DFT results

r²SCAN+rVV10 gives a 3-atom Zn cluster on the β-Si3N4(10-10) surface terminated by 4.5 NH2 and 4.5 NH per nm² (lowest flat-lying form) a shortest Zn-Zn distance within the cluster of 2.54 Å, a shortest distance to a surface N atom of 2.22 Å, a net Bader charge on the cluster of -0.01 e, a net Hirshfeld spin moment on the cluster of 0.0 μB and an adhesion energy against the free cluster frozen in this shape (positive if bound) of 1.06 eV.
r²SCAN+rVV10 predicts that Zn_3/hydroxylated α-Al2O3(0001) with 15.3 μ-OH per nm² (lowest flat-lying form) (remark: the flat form isn't level) has a shortest Zn-Zn distance within the cluster of 2.61 Å, a shortest distance to a surface O atom of 2.21 Å, a net Bader charge on the cluster of 0.05 e, a net Hirshfeld spin moment on the cluster of 0.0 μB and an adhesion energy against the free cluster frozen in this shape (positive if bound) of 0.83 eV.
r²SCAN+rVV10 predicts that the TaC(100)-supported Zn_5 cluster (bare support) (lowest heaped or upright form) has a shortest Zn-Zn distance within the cluster of 2.49 Å, a shortest distance to a surface C atom of 2.07 Å, a net Bader charge on the cluster of 0.44 e, a net Hirshfeld spin moment on the cluster of 0.0 μB and an adhesion energy against the free cluster frozen in this shape (positive if bound) of 5.57 eV.
r²SCAN+rVV10 predicts that 2-atom Zn nucleus on a Mo(110) substrate (lowest heaped or upright form) has a shortest Zn-Zn distance within the cluster of 2.46 Å, a shortest distance to a surface Mo atom of 2.58 Å, a net Bader charge on the cluster of -0.01 e, a net Hirshfeld spin moment on the cluster of 0.0 μB and an adhesion energy against the free cluster frozen in this shape (positive if bound) of 2.62 eV.
r²SCAN+rVV10 predicts that 2-atom Zn nucleus on an Al(111) substrate (lowest flat-lying form) has a shortest Zn-Zn distance within the cluster of 2.49 Å, a shortest distance to a surface Al atom of 2.60 Å, a net Hirshfeld spin moment on the cluster of 0.0 μB and an adhesion energy against the free cluster frozen in this shape (positive if bound) of 2.30 eV.
r²SCAN+rVV10 predicts that the MgO(100)-supported Zn_5 cluster (bare support) (lowest flat-lying form) has a shortest Zn-Zn distance within the cluster of 2.48 Å, a shortest distance to a surface O atom of 2.29 Å, a net Bader charge on the cluster of -0.19 e, a net Hirshfeld spin moment on the cluster of 0.0 μB and an adhesion energy against the free cluster frozen in this shape (positive if bound) of 1.88 eV.